{"formula": "K2MgCl2I2", "sg": "I4/mmm", "xc": "optB88-vdW", "E_form [eV per atom]": -2.20}
{"formula": "Ti2SnN", "sg": "#194", "xc": "PET-OMat-S (machine-learned potential)", "E_form [eV per atom]": -1.12}